Calculations on Ba1 Cd1 Mg1 in P-6m2, no. 187 (with the lattice vectors of BaMgAg) with PBEsol yield a lowest optical phonon at the zone centre (negative if imaginary) of 76.95 cm⁻¹.

Calculations on TiRh2In in Fm-3m (on the lattice of MgRh2In) with LDA (remark: without LO-TO splitting) yield a highest zone-center phonon frequency of 206 cm⁻¹.